Simulation summary

PBEsol+D3(BJ) predicts that a γ-aluminum trihydride(010) slab (7.3 Å thick layer) (remark: doubtful: the cells may differ in a second way, such as a distortion that only some of them made, so their differences needn't come from the stated change) has an ionization potential of 6.88 eV.
PET-OMAD-S (machine-learned potential) predicts that the (110) surface of MgCdO2 (P4/mmm) (9.2 Å film) has a surface energy of 0.57 J/m2.
PBE+D3(BJ) gives a 2D sheet of WSSe (P3m1) (1 monolayer) a cleavage energy of 0.58 J/m2.
LAK gives V<sub>W</sub><sup>×</sup> in WSiC<sub>2</sub> (P6<sub>3</sub>mc) (calculated in a cell of 32 atoms) a density of states within about 0.4 eV of the Fermi level of 0.279 states/eV per atom.
DFT (PBEsol) gives a Ru<sub>2</sub>CoAl<sub>3</sub>(100) slab (Cmmm) (8.3 Å thick layer) a surface energy of 2.55 J/m2.
DFT (PBEsol) gives Ti<sub>4</sub>N<sub>4</sub>SO (Cm) (remark: doubtful: it includes the strain energy of another functional's geometry) an energy of mixing from Ti2N2O and Ti2N2S in the Cmc21 structure of 2.897 meV/atom.
SevenNet-0 (machine-learned potential) gives RuPt<sub>2</sub>RhNi<sub>2</sub> (C2) a volume of 13.6 Å³/atom.
PET-OMAD-S (machine-learned potential) predicts that ordered PdSi<sub>0.25</sub>Ge<sub>0.75</sub> (Pm) has a volume of 15.5 Å³/atom.